DFT results

1. Cu₂AuGa₂ in C2/m: r²SCAN interband imaginary permittivity ε″ at 3 eV 12, interband imaginary permittivity ε″ at 5 eV 5.5
2. SrRh4Sn2 in P42/mnm: r²SCAN interband imaginary permittivity ε″ at 0.5 eV 41, interband imaginary permittivity ε″ at 0.75 eV 39, interband imaginary permittivity ε″ at 1 eV 36, interband imaginary permittivity ε″ at 1.25 eV 33, interband imaginary permittivity ε″ at 1.5 eV 35, interband imaginary permittivity ε″ at 2 eV 23
3. Mg₈Pt₂Cu in C2/m: r²SCAN interband imaginary permittivity ε″ at 3 eV 5.5, interband imaginary permittivity ε″ at 5 eV 2.6
4. Mg₂HfIn₃ in Cmmm: r²SCAN interband imaginary permittivity ε″ at 0.5 eV 32, interband imaginary permittivity ε″ at 0.75 eV 27, interband imaginary permittivity ε″ at 1 eV 28, interband imaginary permittivity ε″ at 1.25 eV 42, interband imaginary permittivity ε″ at 1.5 eV 38, interband imaginary permittivity ε″ at 2 eV 31
5. Hf₃NbN in Pm-3m: r²SCAN interband imaginary permittivity ε″ at 3 eV 15, interband imaginary permittivity ε″ at 5 eV 6.8
6. Re₃Tc in P6₃/mmc: r²SCAN interband imaginary permittivity ε″ at 3 eV 29, interband imaginary permittivity ε″ at 5 eV 18
7. Sr₅Zn₆ in Cmmm: r²SCAN interband imaginary permittivity ε″ at 0.5 eV 70, interband imaginary permittivity ε″ at 0.75 eV 42, interband imaginary permittivity ε″ at 1 eV 29, interband imaginary permittivity ε″ at 1.25 eV 19, interband imaginary permittivity ε″ at 1.5 eV 13, interband imaginary permittivity ε″ at 2 eV 8.0
8. Sr₃Ni₄As₄ in Immm: r²SCAN interband imaginary permittivity ε″ at 0.5 eV 42, interband imaginary permittivity ε″ at 0.75 eV 24, interband imaginary permittivity ε″ at 1 eV 16, interband imaginary permittivity ε″ at 1.25 eV 15, interband imaginary permittivity ε″ at 1.5 eV 15, interband imaginary permittivity ε″ at 2 eV 8.9